{"compound": "GaAl3O6", "space_group": "R-3", "system": "(11-20) surface, 7.3 Å film", "method": "PBE+D3(BJ)", "remark": "doubtful: it includes the strain energy of another functional's geometry", "surface energy [J/m²]": 2.09}
{"compound": "WMoSe4", "space_group": "Pmma", "system": "2D slab, 2L", "method": "rVV10", "electron affinity [eV]": 4.07}
{"compound": "(11-20)-oriented Cd4SeTe3 surface", "space_group": "R3m", "system": "11.5 Å slab", "method": "bond-order (force field)", "surface energy [J/m²]": 0.59}
{"compound": "In5GaSe6", "system": "2D slab", "method": "AM05", "remark": "doubtful", "ionization energy [eV]": 5.75}
{"compound": "ZrSiO4", "space_group": "P2", "method": "DFT (r2SCAN)", "remark": "doubtful: it includes the strain energy of another functional's geometry", "formation energy [eV per atom]": -3.23, "measured": "ZrSiO4 (zircon, I41/amd): formation enthalpy -2033.4 kJ/mol, or -3.5125 eV/atom (298 K)"}
{"compound": "GaInN2", "space_group": "R-3m", "method": "DFT (PBE)", "lattice constant a [Å]": 3.177, "lattice constant c [Å]": 15.64, "density [g/cm³]": 7.745, "mean distance to the nearest neighbour [Å]": 2.217, "mean distance from In to its 6 nearest neighbours [Å]": 2.323}
{"compound": "InAlPAs", "space_group": "R3m", "system": "silicon dopant on an indium site (SiIn), 1/7 substitution", "method": "DFT-LDA", "lattice constant a [Å]": 4.005, "lattice constant c [Å]": 19.88, "mean distance from the doped site to its 4 nearest neighbours [Å]": 2.334, "change in volume per atom [%]": -2.407}
{"compound": "Ag6InSn", "space_group": "Pmm2", "method": "DFT-LDA", "density of states within about 0.4 eV of the Fermi level [states/eV per atom]": 0.306}
{"compound": "(0 0 1)-oriented YNbO4 surface", "space_group": "P2/c", "system": "10.5 Å slab", "method": "DFT (PBEsol)", "electron affinity [eV]": 3.72}
{"compound": "LaYO3", "space_group": "P3m1", "system": "(11-20) surface, 7.6 Å film", "method": "PBE0@PBE", "computed smallest direct gap [eV]": 5.287}
{"compound": "Ge6STe5", "space_group": "P1", "system": "gallium dopant on a germanium site (GaGe) (site 1 of 6), 1/12 substitution", "method": "DFT (PBEsol)", "lattice constant a [Å]": 4.139, "lattice constant b [Å]": 7.159, "lattice constant c [Å]": 10.84, "mean distance from the doped site to its 6 nearest neighbours [Å]": 2.938, "change in volume per atom [%]": -1.234}
{"compound": "Tl2ScAlF8", "space_group": "I4/mmm", "method": "SevenNet-0 (machine-learned potential)", "formation energy [eV per atom]": -3.10}